DFT results

NbMo3 (Pm-3n)
functional: MACE-MPA-0 (machine-learned potential)
compression modulus: 169 GPa

Pb2CdTe3 (P-3m1, trigonal)
functional: DFT-PBE
compression modulus: 41 GPa

WReS2Se2 (P-6m2)
functional: optB88-vdW
compression modulus: 49 GPa

cubic perovskite BaTiO3
functional: PET-MAD-S 1.6 (machine-learned potential)
compression modulus: 169 GPa
observed: bulk modulus 200 GPa (cubic perovskite)